When Au on Se's site in free-standing monolayer 1T-PtSe2 is calculated with rev-vdW-DF2 (remark: depends on the cell's size; a lower bound, as the guest's own compounds aren't counted; not checked against measurements), the neutral defect formation energy (Pt-rich, Au from fcc Au) is 1.52 eV and the neutral defect formation energy (Se-rich, Au from fcc Au) is 1.96 eV.
When Ag_W in free-standing monolayer 2H-WSe2 is calculated with HSE06 (remark: not checked against measurements), the formation energy in the neutral charge state with chemical potentials from fcc Ag and bcc W is 5.81 eV.
When CO substituting for N in freestanding monolayer h-BN is calculated with rev-vdW-DF2 (remark: depends on the cell's size; a lower bound, as the guest's own compounds aren't counted; not checked against measurements), the ΔHf of the neutral defect, B-rich, C referenced to graphite and O to O2 gas is 0.48 eV and the ΔHf of the neutral defect, N-rich, C referenced to graphite and O to O2 gas is 3.03 eV.
We ran r2SCAN+rVV10 on Mn_Zr point defect in suspended monolayer 1T-ZrS2 (remark: not checked against measurements) and found that its formation energy when neutral (from α-Mn and hcp Zr) is 3.56 eV.
We ran HSE06 on Nb_Mo+V_Se defect complex in free-standing 2H-MoSe2 single layer (remark: a lower bound, as the guest's own compounds aren't counted; not checked against measurements) and found that its ΔEf, neutral charge state, Mo-rich, Nb supplied by bcc Nb is 1.03 eV and its ΔEf, neutral charge state, Se-rich, Nb supplied by bcc Nb is -0.13 eV.
We ran HSE06 on P_S + V_S (same atomic plane) in a free-standing 2H-MoS2 ML (remark: not checked against measurements) and found that its formation energy when neutral (from black P and α-S) is 4.86 eV.
We ran r2SCAN+rVV10 on free-standing InSe monolayer with B at the Se site (remark: not checked against measurements) and found that its formation energy when neutral (from α-B and solid Se) is 4.62 eV.
We ran r2SCAN+rVV10 on NH_Te defect in free-standing single-layer 2H-MoTe2 (remark: a lower bound, as the guest's own compounds aren't counted; not checked against measurements) and found that its formation energy in the neutral charge state in the Mo-rich limit, with N and H referenced to gas-phase N2 and H2, respectively is -0.66 eV and its formation energy in the neutral charge state in the Te-rich limit, with N and H referenced to gas-phase N2 and H2, respectively is -0.33 eV.